Simulation summary

| Compound | System | Theory | Remark | Result |
|---|---|---|---|---|
| amorphous In-Ga-Zn oxide (In:Ga:Zn = 4:1:1) | O atom (bonded to 2 In and 1 Ga; 2.76 Å from the defect) at an O vacancy holding two H (charge +2; as one H on metal and a hydroxyl; the missing O was bonded to 4 In; nearest metals In at 2.1 Å, In at 2.3 Å, In at 2.5 Å, In at 2.6 Å and Ga at 3.3 Å) | LAK on r2SCAN geometries | such values missed their lab check; a learned potential made the glass | quadrupole coupling C_Q of ¹⁷O 5.14 MHz |
| gaseous SiH3F | name: fluorosilane | binary-encounter-Bethe (BEB) theory on G0W0 levels//ωB97X-D3(BJ) | not checked against measurements | electron energy at the peak of the ionization cross section 82 eV |
| a-InGaZnO (In:Ga:Zn = 1:3:2) | Zn atom (bonded to 4 O; to 5 O without the defect; 3.80 Å from the defect) at an O vacancy (charge 0; the missing O was bonded to 1 Ga and 3 Zn; nearest metals Zn at 1.2 Å, Ga at 1.4 Å, Zn at 3.0 Å, Zn at 3.2 Å and Ga at 3.2 Å) | DFT-r2SCAN | such values missed their lab check; a learned potential made the glass; includes a lasting rearrangement of the glass | quadrupole coupling C_Q of ⁶⁷Zn 28.5 MHz; field-gradient asymmetry η 0.42 |
| non-crystalline In-Ga oxide of metal composition In:Ga = 1:5 | O atom (bonded to 3 Ga; 3.81 Å from the defect) at interstitial H (charge -1; as a hydroxyl; nearest metals Ga at 2.4 Å, Ga at 2.5 Å, Ga at 2.5 Å, Ga at 2.7 Å and Ga at 2.8 Å) | DFT-r2SCAN | such values missed their lab check; a learned potential made the glass; metals trap two of the electrons, and in HSE06 such forms are almost never as stable as charge +1 | quadrupole coupling C_Q of ¹⁷O 4.67 MHz; field-gradient asymmetry η 0.59 |